Os3Sr on amorphous HfSiO4 by r2SCAN with HSE06 band edges (remark: a learned potential made the glass; doubtful) → hole barrier 5.145 eV
largely disordered Zn/a-HfSiO₄, with 7 O/nm² at the interface by r2SCAN with HSE06 band edges (remark: a learned potential made the glass; doubtful) → hole barrier 4.214 eV
amorphous Be0.5Hf0.5O1.29N0.14 on 4H-SiC by r2SCAN with hybrid band edges (remark: a learned potential made the glass) → hole barrier 1.709 eV
largely disordered Pb/a-Al₂O₃, with 4.5 O/nm² at the interface by r2SCAN with HSE06 band edges (remark: a learned potential made the glass; doubtful) → hole barrier 3.337 eV
largely disordered TiZr/a-ZrO₂ by r2SCAN with HSE06 band edges (remark: a learned potential made the glass; doubtful) → hole barrier 4.279 eV
crystalline Ta₃TiN₄/a-HfO₂, with 2 O/nm² at the interface by r2SCAN with HSE06 band edges (remark: a learned potential made the glass; doubtful) → hole barrier 3.947 eV
amorphous Sm0.6Ga0.4O1.5 on 4H-SiC by r2SCAN with hybrid band edges (remark: a learned potential made the glass; 4f levels left out) → hole barrier 2.474 eV
a-Mg₀.₇Be₀.₃O on 4H-SiC by r2SCAN with hybrid band edges (remark: a learned potential made the glass) → hole barrier 2.76 eV
W₃Si/a-ZrO₂ by r2SCAN with HSE06 band edges (remark: a learned potential made the glass; doubtful) → hole barrier 3.787 eV
crystalline HfRe/a-HfO₂, with 2 O/nm² at the interface by r2SCAN with HSE06 band edges (remark: a learned potential made the glass; doubtful) → hole barrier 4.15 eV
AlW on amorphous SiO2 by r2SCAN with HSE06 band edges (remark: a learned potential made the glass; doubtful) → hole barrier 5.254 eV
crystalline MoZrC₂/a-ZrO₂, with 2 O/nm² at the interface by r2SCAN with HSE06 band edges (remark: a learned potential made the glass; doubtful) → hole barrier 4.113 eV